4H-silicon carbide, Ir dopant on a Si site, 4H polytype, charge 0, spin 1/2, on the hexagonal site of Si, about Cs symmetry, nucleus: Si with 4 C at 1.88 to 1.89 Å, 3.11 Å from the atom with the most spin | DD-PBE0 on HSE06 geometries | net spin within the atom's Voronoi cell: 0.025 electrons
MFM capacitor at V = 0 (film: Pca21 Hf₀.₅Zr₀.₅O₂ (001), both electrodes: Mo (110)), 8 cation planes thick, ordered alloy, bcc Mo strained to fit the film, abrupt single-domain model, polarization counted from cubic fluorite, with Zr in place of all the outermost cations at its top interface, polarized toward the top interface, planes counted from the interface that the polarization points away from | r2SCAN+rVV10 (remark: not checked against measurements) | average Bader charge of the cations in cation plane 7: 2.67 e | average Bader charge of the cations in cation plane 8: 2.31 e
In₂O₃ (Ia-3) doped on In sites at an atomic ratio Pb/(Pb + In) = 6.25% (1.9×10²¹ cm⁻³), neutral dopant in a periodic supercell, site coordinated by 6 O, undoped r2SCAN lattice parameters, site symmetry 2, without SOC | TASK on r2SCAN geometries (remark: not checked against measurements; another form is close in energy, and other methods may prefer it; its carriers are neither clearly free nor bound) | calculated mean in-gap impurity-band position ⟨EIB⟩ − E_VBM (majority spin): 2.47 eV | calculated offset from the valence band maximum to the bottom of the majority-spin in-gap dopant band: 1.82 eV | calculated energy above Ev of the top of the majority-spin impurity band in the band gap: 2.59 eV | electron occupancy of the in-gap impurity band in the majority-spin channel: 89 % | weight of the majority-spin in-gap impurity states on the Pb site: 35 % | in-gap IB weight on the NN atoms of Pb (majority spin, ↑): 47 %
beryllium-doped InAlP₂ (P-4m2) containing 6.8×10²⁰ cm⁻³ of substitutional Be_Al (6.25% of that sublattice), non-SOC calculation, ordered alloy host at its undoped r2SCAN lattice constants, periodic neutral impurity array | TASK on r2SCAN geometries (remark: the same calculation in HSE06 missed its lab check; the band edge that is followed isn't the host's outermost in this method) | calculated carrier-induced bandgap shift at matched hole density (undoped host, uniform neutralising background): 0.032 eV